DFT results

formula & space group & method & computed band gap [eV] & experiment \\
\hline
cubic Na3AgBr4 & Pm-3m & HSE06 & 2.7 & - \\
rhombohedral Li3Ag3Pb2 & R3m & r2SCAN & 0.0 & - \\
orthorhombic CsLi4BrCl4 & Amm2 & HSE06 & 5.9 & - \\
monoclinic Tl2WO4 & C2 & HSE06 & 4.3 & - \\
Tl3AsSe3 & R3m & HSE06 & 1.0 & band gap = 1.3 eV \\
rhombohedral Zn3AlSbTe3 & R3m & HSE06 & 1.9 & - \\
trigonal SrMg2As2 & P-3m1 & HSE06 & 1.9 & - \\
HgAsO3 & P63/mcm & r2SCAN+rVV10 & 1.9 & - \\